- β-Si3N4(0001) with 6.0 NH2 and 6.0 NH per nm², etch step (*N)2(*NH)Si(NH2) + HF(g) → (*N)2(*NH)SiF + NH3(g) (HF replacing NH2, with a neighbouring group of the surface as the proton's relay), 1.50 nm² cell: ωB97M-V//r2SCAN+rVV10 with a CCSD(T) cluster correction (remark: r2SCAN+rVV10 missed its lab check on barriers; a higher saddle may lie on the way; the saddle covers only a later part of the step) forward activation barrier starting from the adsorbed reactant 1.67 eV, ETS relative to the separated reactants 1.04 eV